Calculations on CsMgAlF6 in Imma with r²SCAN+rVV10 yield a theoretical energy gap of 8.05 eV. Calculations on orthorhombic Mg3Na2F8 in No. 63 with HSE yield a theoretical energy gap of 8.50 eV. Calculations on monoclinic InSeBr in No. 14 with r²SCAN+rVV10 yield a theoretical energy gap of 2.18 eV. With HSE, we obtain for orthorhombic SnZrO4 in No. 65 a theoretical energy gap of 3.96 eV.